DFT results

crystal; symmetry; case; functional; remark; result
CoCu11; C2/m; +4.5% biaxial strain in the (010) plane; PBEsol; -; magnetization M 0.11 μB/atom
wolframite-type GaTaO4; -; +3% biaxial strain in the (001) plane, other dimensions held; r2SCAN; -; CBM effective mass 0.93 m_e
CsRbLa2O4; P-6m2; -; PBEsol; without LO-TO splitting; highest phonon wavenumber at q = 0 (without LO–TO splitting) 425 cm-1
Bi2GeO5; Cmc21; -; r2SCAN; -; longest center-to-vertex distance in the O coordination polyhedron 2.781 Å
Y2RuNiGe4; Amm2; -; HISS; -; DOS near EF (about ±0.2 eV) 0.324 states/eV per atom
ilmenite-type ZnSiO3; R-3; -1% biaxial strain in the (10-10) plane; LAK; -; calculated direct gap Eg,dir 5.253 eV
antiperovskite Sc3InN; -; at 6 GPa; LAK; -; DOS near EF (about ±0.2 eV) 0.478 states/eV per atom
NaH2I; P21/m; -; r²SCAN+D3(BJ); -; average volume per atom 23.1 Å³ per atom
VPtS3Se; Pm; on the lattice of SnPtS3Se; LDA; -; "DOS near EF (about ±0.2 eV) 0.599 states/eV per atom; spin polarisation near the Fermi level 76.12 %; maximum site-projected spin moment 1.137 Bohr magnetons"
HgSnBi2; Fm-3m; -; r2SCAN; -; average volume per atom 28.8 Å³ per atom
NaBaAgGeS4; I-4; -; PET-OMat-S (machine-learned potential); -; average volume per atom 25.1 Å³ per atom
ZrRu5Si4; P4/mmm; +2.25% shear strain between [001] and [100]; r2SCAN; -; calculated Eg 0.00 eV
CdRhBr6; R-3; -; PBEsol+DMFT; -; "maximum long-time d-shell magnetic moment in the paramagnetic phase 0.191 Bohr magnetons; maximum short-time (τ = 0) d-shell moment 1.254 Bohr magnetons; effective mass enhancement 1.070"
CaAu4In2; I4/mmm; -2% biaxial strain in the (100) plane; PBEsol; -; average volume per atom 19.8 Å³ per atom
Pb4STe3; P4/mmm; +1% uniaxial strain along [001]; GFN1-xTB (tight binding); -; average volume per atom 28.9 Å³ per atom
HT-TiPtGe; Pnma; +4.5% shear strain between [001] and [100]; MACE-MPA-0 (machine-learned potential); -; "strain energy Es 8.063 meV per atom; shearing stress (τ) 3.569 GPa"
C3H5N3O8; Cmc21; at 2 GPa; r²SCAN+D3(BJ); -; lowest optical phonon frequency at Γ (imaginary shown as negative) 38.55 cm-1
Fe5Pt6Ni; Cmmm; -; EAM (force field); -; "VRH shear modulus G 56.03 GPa; Hill-averaged Young's modulus 154.5 GPa; Poisson's ratio (Voigt–Reuss–Hill average) 0.379; polycrystalline longitudinal sound velocity 4.195 km/s; transverse sound velocity vt of the polycrystalline aggregate 1.854 km/s; Debye temperature from elastic constants 266.3 K"
TiC; P63/mmc; at 4 GPa; WC; -; "DOS near EF (about ±0.2 eV) 0.256 states/eV per atom; average electron speed at the Fermi level 4.347 10⁵ m/s"
GeSe; P63/mmc; at 2 GPa; r2SCAN; -; "DOS near EF (about ±0.2 eV) 0.139 states/eV per atom; average electron speed at the Fermi level 6.335 10⁵ m/s"
Fe3CoNi12; P4/mmm; -; r²SCAN+rVV10; -; "DOS near EF (about ±0.4 eV) 0.726 states/eV per atom; spin polarisation near the Fermi level -61.66 %; maximum site-projected spin moment 3.202 Bohr magnetons"
BeNaAgSiSe4; I-4; I-4 order with 33% unlike pairs; HSE06; -; "ρ 4.310 g/cm3; mean distance to the closest neighbouring atom 2.348 Å; unit-cell parameter a 6.303 Å; c lattice constant 28.15 Å"
Mg2Zn3S2Te3; R3m; -; r²SCAN+rVV10; doubtful: it includes the strain energy of another functional's geometry; formation enthalpy -0.87 eV/atom
Sb8Se5STe6; Cm; +3% uniaxial strain along [100], other dimensions held; r²SCAN+D3(BJ); -; "mean distance to the closest neighbouring atom 2.850 Å; min. Se–1NN distance 2.716 Å; longest center-to-vertex distance in the Se coordination polyhedron 2.934 Å"